At the ωB97X-D3(BJ) level, the gas-phase reaction Mo(MeCp)(CO)(NO) + C6H5OH → MoH(OC6H5)(MeCp)(CO)(NO) (second reactant: a molecular model of a phenolic hydroxyl; surface modeled: an oxidised carbon mask, or a resist) shows a Hirshfeld charge on the Mo in the first reactant of 0.43 e, a H-O distance (reacting bond in the second reactant) of 0.96 Å and a H-O Mayer bond order (reacting bond in the second reactant) of 0.96.
According to ωB97X-D3(BJ), the gas-phase oxidative addition MoHCp(CO)2 + H2O → MoH2Cp(OH)(CO)2 has a Hirshfeld charge on the Mo in the first reactant of 0.36 e, a O-H distance (reacting bond in the second reactant) of 0.96 Å, a O-H Mayer bond order (reacting bond in the second reactant) of 1.00 and a Hirshfeld charge on the O in the second reactant of -0.33 e.